crystal, symmetry, system, theory, result
rhombohedral AlCo₃Ag₃, "R3m, #160", spin-unpolarized, r²SCAN, DOS within ~0.2 eV of E_F 1.231 states/eV per atom; ΔE vs. the FM-initialized calculation 463.1 meV per Co atom
WAs2, I4/mcm, on the lattice of WSb2, rev-vdW-DF2, DOS within ~0.2 eV of E_F 0.789 states/eV per atom
hexagonal AuScHg, "P6̄2m, #189", -, r²SCAN-L, DOS within ~0.2 eV of E_F 0.727 states/eV per atom
HfIrGa5, P4/mmm, -, r²SCAN, DOS within ~0.2 eV of E_F 0.342 states/eV per atom
cubic CuS, "F4̄3m, #216", -, HSE06, DOS within ~0.2 eV of E_F 0.663 states/eV per atom; ⟨v_F⟩ 6.098 10⁵ m/s
PtNb2Se6, C2/m, at 1 GPa, rev-vdW-DF2, DOS within ~0.2 eV of E_F 0.213 states/eV per atom
Y2Mn3CrSi4, P-4m2, -, PBEsol, DOS within ~0.2 eV of E_F 0.782 states/eV per atom; spin polarization near E_F 21.33 %; maximum spin magnetic moment on a single atom 1.836 μ_B
TiIr, P4/mmm, +0.8% uniaxial strain along [110], PBEsol, DOS within ~0.2 eV of E_F 0.978 states/eV per atom; ⟨v_F⟩ 4.285 10⁵ m/s; energy relative to the unstrained structure 0.489 meV per atom; uniaxial stress (tension positive) 1.555 GPa
monoclinic CrTa₂Te₆, "C2/m, #12", -, rMS-RPBEl, DOS within ~0.2 eV of E_F 0.584 states/eV per atom; spin polarization near E_F 7.63 %; maximum spin magnetic moment on a single atom 3.076 μ_B
Fe3Co3Pt2, Fmmm, -0.75% biaxial strain in the (010) plane, PBEsol, DOS within ~0.2 eV of E_F 1.010 states/eV per atom; spin polarization near E_F -42.39 %; maximum spin magnetic moment on a single atom 2.706 μ_B; energy relative to the unstrained structure 1.269 meV per atom; half-trace of the in-plane stress tensor (compression negative) -2.199 GPa
inverse perovskite InLa₃N, -, "biaxial ε_∥ = +1.5%, (001) plane", SCAN, DOS within ~0.2 eV of E_F 0.448 states/eV per atom; energy relative to the unstrained structure 5.148 meV per atom; half-trace of the in-plane stress tensor (compression negative) 2.085 GPa
trigonal La₂NBr₂, "P3̄m1, #164", -, rev-vdW-DF2, DOS within ~0.2 eV of E_F 0.390 states/eV per atom